Cd1 Cu2 Ge1 S1 Te3 (010) surface (space group Cm), d_slab = 12.7 Å by BEEF-vdW (remark: doubtful: it includes the strain energy of another functional's geometry) -> surface energy σ 0.40 J m⁻²
chalcopyrite CuGaTe₂ (110) surface, d_slab = 4.2 Å by PET-OMAD-S (machine-learned potential) -> surface energy σ 0.34 J m⁻²
C1 Si1 (010) surface (space group Cm), d_slab = 5.9 Å by PBEsol -> surface energy σ 1.00 J m⁻²; vs lab value: C1 Si1 (phase not stated): mean surface energy 2.8 J/m² (ceramic)
Mg1 Rh2 Zn3 (010) surface (space group P2₁/m), d_slab = 6.0 Å by PBEsol -> surface energy σ 1.66 J m⁻²
Ce1 Ni1 Zn1 (10-10) surface (space group P-62m), d_slab = 5.9 Å by MACE-MPA-0 (machine-learned potential) -> surface energy σ 1.25 J m⁻²
Pb4 S3 Se1 (001) surface (space group Pmmn), d_slab = 16.8 Å by MS0 (remark: doubtful: it includes the strain energy of another functional's geometry) -> surface energy σ 0.32 J m⁻²
Mg2V2O7 (space group C2/m), (110) surface, 5.0 Å film by HSE06 -> surface energy σ 0.50 J m⁻²
Mo3 Ru4 W1 (11-20) surface (space group P-6m2), d_slab = 6.9 Å by PBEsol -> surface energy σ 3.08 J m⁻²
As1 Ga3 In1 P3 (11-20) surface (space group R3m), d_slab = 5.9 Å by HISS (remark: doubtful: it includes the strain energy of another functional's geometry) -> surface energy σ 0.82 J m⁻²
Fr2 H6 Pd1 (110) surface (space group Fm-3m), d_slab = 12.8 Å by MS1 (remark: doubtful: it includes the strain energy of another functional's geometry) -> surface energy σ 0.15 J m⁻²
CaAgSb (space group Pnma), (010) surface, 9.1 Å film by PET-MAD-S 1.6 (machine-learned potential) -> surface energy σ 0.85 J m⁻²
B2 Ca1 Co2 N1 (100) surface (space group I4/mmm), d_slab = 3.4 Å by r2SCAN+rVV10 -> surface energy σ 2.26 J m⁻²
Cu1 Rh3 (11-20) surface (space group R-3m), d_slab = 4.0 Å by r2SCAN -> surface energy σ 2.40 J m⁻²
Nb1 P1 Ta2 (010) surface (space group Cmcm), d_slab = 4.8 Å by PBEsol -> surface energy σ 2.76 J m⁻²
Cu1 Ge2 Mg3 Y3 (10-10) surface (space group P-62m), d_slab = 18.6 Å by r2SCAN+D3(BJ) -> surface energy σ 1.52 J m⁻²
Ge2 Hf1 Nb2 Ti1 (100) surface (space group I4mm), d_slab = 3.8 Å by PET-OMat-S (machine-learned potential) -> surface energy σ 1.95 J m⁻²
Gd1 K1 Te2 (11-20) surface (space group R-3m), d_slab = 8.9 Å by r2SCAN -> surface energy σ 0.49 J m⁻²
Au1 Bi1 Ni1 Sn1 (11-20) surface (space group P3m1), d_slab = 6.3 Å by r2SCAN -> surface energy σ 0.79 J m⁻²
Ni5 Pt2 (100) surface (space group C2/m), d_slab = 11.9 Å by MEAM (force field) -> surface energy σ 2.48 J m⁻²
Au1 Co1 In3 (11-20) surface (space group P3m1), d_slab = 4.5 Å by PET-OMat-S (machine-learned potential) -> surface energy σ 0.62 J m⁻²
In2 Mg1 (001) surface (space group C2/c), d_slab = 6.9 Å by r2SCAN+D3(BJ) (remark: doubtful: it includes the strain energy of another functional's geometry) -> surface energy σ 0.81 J m⁻²
Fe3Ga2 (space group R-3m), (11-20) surface, 6.1 Å film by r2SCAN (remark: doubtful: it includes the strain energy of another functional's geometry) -> surface energy σ 1.67 J m⁻²
Co1 Ni1 (11-20) surface (space group P-6m2), d_slab = 4.9 Å by PBEsol -> surface energy σ 2.91 J m⁻²
Ag2 In1 Zr1 (110) surface (space group Fm-3m), d_slab = 9.5 Å by BEEF-vdW (remark: doubtful: it includes the strain energy of another functional's geometry) -> surface energy σ 1.05 J m⁻²